[r2SCAN+U] Rb2PuBr4Cl2 (space group C2/m): abs(m_spin) on Pu (SOC) = 3.71 μ_B
[r2SCAN+U] cesium potassium neptunium oxide CsK2NpO4 (space group C2/m): abs(m_spin) on Np (SOC) = 1.63 μ_B, net spin moment with SOC = 1.90 μB per formula unit
[r2SCAN+rVV10] Gd2O2IBr (space group P4mm): abs(m_spin) on Gd (SOC) = 6.82 μ_B
[r2SCAN+U+rVV10] Fe2PoCl8 (space group C2/m): abs(m_spin) on Fe (SOC) = 3.42 μ_B